First-principles data

Si5Sn3 (#156) by GFN1-xTB (tight binding) → bulk modulus K 65 GPa
PbBi2TiO6 (R3), +1% biaxial strain in the (0001) plane by DFT-PBEsol → low-frequency dielectric constant 46.4
Co8Mo3Ti (#115), under biaxial strain of -1% in the (001) plane by DFT-PBEsol → strain along the (001) plane normal 0.935 %
Ag3Cu3Sn2 (Pm), +3% uniaxial strain along [100] by PW91 → calculated bandgap 0.00 eV
CN4Ti5 (#71), -0.8% strain applied along the [001] axis by DFT-PBE → N(E) within ~0.2 eV of E_F 0.385 states/eV per atom, strain energy 0.942 meV/atom, longitudinal stress in uniaxial tension (+) or compression (−) -3.688 GPa
Ag5AuSn2 (#38) by SevenNet-0 (machine-learned potential) → atomic volume 19.6 A^3/atom
Ge3N8Si3 (#5) by PET-OMat-S+D3(BJ) (machine-learned potential) (remark: without LO-TO splitting) → highest optical phonon frequency at Γ 913 1/cm
GaIn (#166) by revPBE → atomic volume 24.1 A^3/atom